Simulation summary

According to HSE06, a substitutional nitrogen impurity complexed with a substitutional carbon impurity in silicon (charge 0, spin 1/2, about C3v symmetry, nucleus: Si with 4 Si at 2.35 to 2.36 Å, 6.14 Å from the atom with the most spin, mean of 3 alike) (remark: sensitive to the k-mesh; the isotropic part lacks core polarization) has an isotropic ²⁹Si hyperfine coupling a of -4.13 MHz and an axial ²⁹Si hyperfine coupling b (A∥ = a + 2b) of -1.05 MHz.